DFT results

[GGA-PBEsol] rhombohedral Ba5Sr2 (11-20) surface in R-3m, 10.2-Å-thick slab: density of states within about 0.2 eV of the Fermi energy = 1.252 states/eV per atom
[PBEsol+DMFT] orthorhombic Fe3Co in Cmmm: maximum long-time d-shell magnetic moment in the paramagnetic phase = 2.173 Bohr magnetons, largest instantaneous d-shell moment m_inst = 2.542 Bohr magnetons
[GGA-PBEsol] Sr2PdSn3 in Fmmm, Pt substituting for Pd, 1 in 4: ΔE_sub = -0.1 eV
[GGA-PBEsol] hexagonal Ba3Ga5 in P63/mmc: density of states within about 0.4 eV of the Fermi energy = 0.451 states/eV per atom